crystal & symmetry & system & theory & remark & ΔH_f [eV per atom] \\
\hline
BaAg2Se2 & I4/mmm, No. 139 & - & PET-OMat-S (machine-learned potential) & - & -0.86 \\
Hf2TiO6 & P-3m1 & - & DFT-r2SCAN & doubtful: it includes the strain energy of another functional's geometry & -3.57 \\
Li3CrAl2O6 & P21/c, No. 14 & - & PBE+U & - & -2.71 \\
SnZr2Te6 & P-3m1 & - & DFT-PBE & doubtful: it includes the strain energy of another functional's geometry & -0.61 \\
GaAlO3 & R-3, No. 148 & - & DFT-PBEsol & - & -2.51 \\
LaMnSbO & P4/nmm, No. 129 & - & DFT-PBE & not the ground state & -1.65 \\
Si4Ge5C & R3m, No. 160 & - & PET-MAD-S 1.6 (machine-learned potential) & - & 0.25 \\
Cr2WMoN4 & P3m1 & - & PW91 & doubtful: it includes the strain energy of another functional's geometry & -0.65 \\
TaMoN2 & P-3m1, No. 164 & - & LAK & doubtful: it includes the strain energy of another functional's geometry & -0.63 \\
LaCuZn & Imm2 & - & PET-OMat-S (machine-learned potential) & - & -0.30 \\
HfW3Si4 & Pmm2, No. 25 & - & DFT-r2SCAN & doubtful: it includes the strain energy of another functional's geometry & -0.07 \\
Pb6S5Se & P-3m1, No. 164 & - & DFT-PBE & doubtful: it includes the strain energy of another functional's geometry & -0.54 \\
CoCrF5 & Cmcm & - & PBE+U & - & -2.69 \\
NaAlGa & P4/nmm, No. 129 & - & SevenNet-l3i5 (machine-learned potential) & - & -0.13 \\
In3As2Sb & Cm & Cm order with 50% unlike pairs & DFT-PBEsol & - & -0.14 \\
HgRuP2 & R3m, No. 160 & - & DFT-PBE & - & 0.12 \\
Nb3MoN4 & Pm-3m, No. 221 & - & DFT-PBEsol & doubtful: it includes the strain energy of another functional's geometry & -1.00 \\
In3Ga2AlN6 & P3m1, No. 156 & - & PET-OMat-S (machine-learned potential) & - & -0.31 \\
SnSi11 & Cm, No. 8 & - & LAK & doubtful: it includes the strain energy of another functional's geometry & 0.18 \\
Ru4NiSi10 & I4/m, No. 87 & - & DFT-PBE & - & -0.39 \\
SnWO5 & Pmn21 & - & DFT-PBE & doubtful: it includes the strain energy of another functional's geometry & -1.69 \\
WRu3O8 & Pmmm, No. 47 & - & DFT-PBEsol & - & -1.36 \\
LiCo11O17 & R3m & - & PBE+U & - & -1.31 \\
CsSnBrI2 perovskite & P4/mmm, No. 123 & - & DFT-r2SCAN & - & -1.28 \\